Calculated properties

Within optB88-vdW//rev-vdW-DF2, the reaction Ti(CH3CH(CH2)CH3)CpCl2* → Ti(CH3C(CH2)CH3)CpCl2* + H* on Al-terminated γ-TiAl(110) (remark: this method puts whole depositions too far uphill) is found to have a Δ_rE for separately adsorbed species of 0.19 eV. Within r2SCAN+rVV10//rev-vdW-DF2, the transfer of one hydrogen atom from adsorbed CHOH to the Mo/N-terminated β-Mo₂N(001) surface to leave adsorbed HCO (remark: not checked against measurements; the program warned about an electronic state) is found to have a Δ_rE for separately adsorbed species of -1.07 eV. Within rev-vdW-DF2, the reaction cyclo[C(CH2CH3)CH2CH2CHCHCH]* → cyclo[C(CH2CH3)CH2CHCHCHCH]* + H* on Mo(321) (remark: not checked against measurements) is found to have a Δ_rE for separately adsorbed species of -0.54 eV. Within optB88-vdW//rev-vdW-DF2, the reaction Ni(CH3C(CH2)CH3)Cl* → NiCl* + CH3C(CH2)CH3* on Al/Ni-terminated NiAl(110) (remark: this method puts whole depositions too far uphill) is found to have a Δ_rE for separately adsorbed species of 0.69 eV. the reaction C2* → 2 C* on Ru(0001) precovered with 11.8 F per nm² (slab cell with a surface area of 1.02 nm²) was studied in rev-vdW-DF2 (remark: not checked against measurements; the layer rearranges into a higher form than its reference, and a lower one may exist), where its Δ_rE for separately adsorbed species equals 0.02 eV. The reaction B-N + HF → B-F + H-N of one molecule with one B-N bond in a-BN with sp² hybridization (mean from a sample of 3 typical bonds) was studied in PBE0-D3(BJ) on r2SCAN+rVV10 geometries (remark: the same calculation in r2SCAN+rVV10 missed its lab check on reaction energies; the glass is a bond-switching model; many such bonds gave no path; at some sites the attacked bond doesn't fully break), where its overall reaction energy from the free gas molecule and guest-free glass to the product (negative if downhill) equals -0.66 eV. Within RPBE//rev-vdW-DF2, the surface reaction SiI* + H* → HI* + Si* on the Cu(111) surface (remark: not checked against measurements) is found to have a Δ_rE for separately adsorbed species of 1.54 eV. The reaction N-H* + Ru(tmm)(CO)3 → N-Ru(CO)3(tmm·H)* (Ru(tmm)(CO)3 = tricarbonyl(trimethylenemethane)ruthenium) at a full inhibitor layer of butylamine (bound by BuNH2 → C4H11N*; 1.7 per nm²) on amorphous Si₃N₄ with 4.3 NH₂ and 4.3 NH per 100 Å² of surface (in-plane cell area 1.16 nm²) was studied in optB88-vdW//r2SCAN+rVV10 (remark: not checked against measurements; its edge-sharing tetrahedra may be unusually reactive; one patch of a glass that a learned potential made; other bonds change too; the slab has a lower form), where its energy change of reaction from isolated reactants to adsorbed products equals -0.98 eV. the reaction Ni(iPr-dad)* → Ni(CH3CH(CH3)NCHCNCH(CH3)CH3)* + H* on Si-terminated NiSi2(111) (iPr-dad: 1,4-diisopropyl-1,4-diazabutadiene) was studied in RPBE//rev-vdW-DF2 (remark: this method puts whole depositions too far uphill), where its Δ_rE for separately adsorbed species equals 0.07 eV. the surface reaction HCHO_ads → CH₂_ads + O_ads on TiN(100), N/Ti termination was studied in rev-vdW-DF2 (remark: not checked against measurements), where its Δ_rE for separately adsorbed species equals 0.23 eV. the reaction Rh(cod)* → Rh(cyclo[CH2CH2CHCHCH2CHCHCH])* + H* on Rh(211) (cod: 1,5-cyclooctadiene) was studied in RPBE//rev-vdW-DF2 (remark: this method puts whole depositions too far uphill), where its Δ_rE for separately adsorbed species equals -0.01 eV. Within rev-vdW-DF2, the surface reaction C₂H₅_ads → CH₃CH_ads + H_ads on IrAl(110), Al/Ir termination (remark: not checked against measurements) is found to have a Δ_rE for separately adsorbed species of -0.12 eV.